Within HSE06, YGaCO (space group R-3m) (on the lattice of ScGaCO) is found to have a nearest-neighbor distance averaged over all atoms of 2.008 Å and a ⟨dNN⟩ (Y site, 6-fold coordination) of 2.300 Å.
Within HSE06, ZrVC (space group C2/m) (on the lattice of ZrTiC) is found to have a calculated VBM–CBM gap of 0.00 eV.